Simulation summary

| formula | symmetry | system | functional | strong-absorption onset (α = 10 μm⁻¹) [eV] | reflectivity at 589 nm [%] | n at 589 nm | extinction coefficient k at 589 nm | n at 193 nm | extinction coefficient k at 193 nm |
|---|---|---|---|---|---|---|---|---|---|
| TlLi2AsS4 | I-42m | +0.5% biaxial strain parallel to (100) | DD-r2SCANH | 4.218 | 16.65 | 2.379 | 0.000 | 2.479 | 1.426 |
| CdAs2 | I4122 | +1% biaxial strain parallel to (110) | sX-LDA | 1.794 | 43.69 | 4.689 | 0.973 | 1.217 | 2.203 |